mBEEF predicts that the yttrium manganese platinum arsenide Y2MnPt4As3 in P-4m2, no. 115 has a theoretical bandgap of 0.00 eV.
MACE-MPA-0 (machine-learned potential) predicts that Ta2W3C2N3 in P3m1, no. 156 has a G_Hill of 112.5 GPa, a Hill Young's modulus EH of 301.1 GPa, a second-order elastic constant C11 of 491.8 GPa, a second-order elastic constant C12 of 219.3 GPa, a second-order elastic constant C13 of 205.2 GPa and a second-order elastic constant C33 of 564.1 GPa.
r2SCAN+SOC predicts that the Sc-Pt-Zn compound ScPt6Zn in P4/mmm, no. 123 has an electronic DOS in a window of about ±0.2 eV centered on the Fermi energy of 0.716 states/eV per atom.
HISS predicts that Cu3CS4 in I-42m, no. 121 (under uniaxial strain of +0.5% in the [001] direction) has a theoretical bandgap of 0.00 eV.
PBEsol predicts that the ruthenium palladium antimonide RuPdSb in F-43m, no. 216 has a compression modulus of 167 GPa.
r2SCAN predicts that Rb3KIn4P4H4 in R3m has an average electron effective mass of 0.16 m₀.
optB86b-vdW predicts that the tantalum cobalt silicide TaCo4Si5 in P4/mmm, no. 123 (keeping the TaCo4Al5 lattice) has an electronic DOS in a window of about ±0.2 eV centered on the Fermi energy of 0.776 states/eV per atom, a spin polarization ratio near the Fermi energy of -41.09 % and a maximum site-projected spin moment of 0.605 μ_B.
r2SCAN predicts that the copper palladium tin antimonide Cu6Pd2Sn3Sb in Pmm2, no. 25 has a theoretical bandgap of 0.00 eV.